{"formula": "low-density a-InGaZnO₄ (ρ = 5.53 g/cm³)", "case": "O atom (bonded to 2 Ga and 1 Zn; 2.92 Å from the defect) at interstitial H (charge -1; as a hydroxyl; nearest metals Zn at 2.6 Å, In at 2.8 Å, Ga at 2.9 Å, Ga at 2.9 Å and In at 3.1 Å)", "xc": "r2SCAN meta-GGA", "remark": "not checked against measurements; a learned potential made the glass; it may ionize in a larger cell; metals trap two of the electrons, and in HSE06 such forms are almost never as stable as charge +1; without the cell's charged background, about 0.2 eV higher per unit of positive charge; with the core hole its sign may differ", "initial-state O 1s core-level shift (CLS) from the mean O binding energy in the defect-free film [eV]": -0.52, "change in the atom's initial-state O 1s binding energy on introducing the defect [eV]": -0.03}